Task: estimate the r2SCAN+rVV10 result for Lu2CdSe4 [Fd-3m] (gap: HSE06, wavelength: 589, thickness: 500).
Answer: calculated EP at the smallest direct gap 1.79 eV

Task: estimate the hybrid DFT (HSE06) result for rhombohedral Nb₂Mo₂O₁₁ [R-3m, #166].
Answer: calculated bandgap energy 3.5 eV